First-principles data

| crystal | symmetry | system | functional | remark | mean electron effective mass [electron masses] | observed |
|---|---|---|---|---|---|---|
| AgZn3GaS5 | P1 | - | HSE06 with spin-orbit coupling where it matters, over all directions | - | 0.21 | - |
| hafnium germanate (HfGeO4) | I41/a | - | r2SCAN meta-GGA | - | 0.91 | - |
| kesterite Ag2ZnSnTe4 | - | - | HSE06 with spin-orbit coupling where it matters, over all directions | - | 0.10 | - |
| rutile SnO2 | P42/mnm | - | r2SCAN, without spin-orbit coupling, over all directions | - | 0.22 | electron mass = 0.3 m_e (density-of-states) |
| ordered In0.75Al0.25As | P-43m | - | r2SCAN+rVV10, without spin-orbit coupling, over all directions | - | 0.06 | - |
| Ag2HgGeTe4 | I-4 | - | HSE06 with spin-orbit coupling where it matters, over all directions | - | 0.05 | - |
| Al2Si2O7 | C2/c | - | HSE06 with spin-orbit coupling where it matters, over all directions | - | 0.44 | - |
| GdHI2 | P63/mmc | - | HSE06 with spin-orbit coupling where it matters, over all directions | without spin-orbit coupling | 0.93 | - |
| HgIn4As4Se | R3m | - | HSE06 with spin-orbit coupling where it matters, over all directions | - | 0.03 | - |
| Rb2AlH2F3 | Cmmm | - | r2SCAN, without spin-orbit coupling, over all directions | - | 1.45 | - |
| ZnGaPS | R3m | - | HSE06 with spin-orbit coupling where it matters, over all directions | - | 0.36 | - |
| Li2SnTeO6 | Pnn2 | - | r2SCAN, without spin-orbit coupling, over all directions | - | 0.46 | - |
| BiAl2S4 | P4/nnc | - | HSE06 with spin-orbit coupling where it matters, over all directions | - | 2.87 | - |
| K2Zn3Se4 | Ibam | - | HSE06 with spin-orbit coupling where it matters, over all directions | - | 0.22 | - |
| BaTiF6 | R-3m | - | r2SCAN+U+rVV10, without spin-orbit coupling, over all directions | - | 9.53 | - |
| Sr3Ge2P4 | P21/c | - | HSE06 with spin-orbit coupling where it matters, over all directions | - | 0.70 | - |
| Tl2CdGeTe4 | I-42m | - | HSE06 with spin-orbit coupling where it matters, over all directions | - | 0.34 | - |
| GaAlSb2 | P-4m2 | - | r2SCAN, without spin-orbit coupling, over all directions | - | 0.14 | - |
| BaMgO2 | P3121 | - | r2SCAN, without spin-orbit coupling, over all directions | - | 0.47 | - |
| Ag2SnTe2Se | Cmc21 | - | r2SCAN+rVV10 | - | 0.07 | - |
| BeAs2 | I4122 | - | r2SCAN, without spin-orbit coupling, over all directions | - | 0.33 | - |
| SmAgO2 | R-3m | - | HSE06 with spin-orbit coupling where it matters, over all directions | without spin-orbit coupling | 0.61 | - |
| SrLu2Se4 | Pnma | - | r2SCAN+rVV10, without spin-orbit coupling, over all directions | - | 0.44 | - |
| ScGaO3 | C2/m | - | r2SCAN, without spin-orbit coupling, over all directions | - | 0.49 | - |
| ScIn3O6 | R3 | - | r2SCAN+rVV10, without spin-orbit coupling, over all directions | - | 0.30 | - |
| RuP3 | P-1 | - | r2SCAN meta-GGA | - | 0.76 | - |
| ordered ZnTe0.75Se0.25 | R3m | - | r2SCAN meta-GGA | - | 0.15 | - |
| indium titanate (In2TiO5) | Pnma | carriers: electrons | HSE06 with spin-orbit coupling where it matters, over all directions | - | 0.33 | - |
| Ca2Mg2As2O | C2/m | - | r2SCAN, without spin-orbit coupling, over all directions | - | 0.45 | - |
| AgAlSnSe4 | I-4 | - | HSE06 with spin-orbit coupling where it matters, over all directions | - | 0.22 | - |
| zinc-blende GaSb | F-43m | - | r2SCAN meta-GGA | - | 0.03 | electron mass = 0.041 m_e (zincblende, 295 K) |
| Cd4TeS3 | R3m | - | r2SCAN meta-GGA | - | 0.13 | - |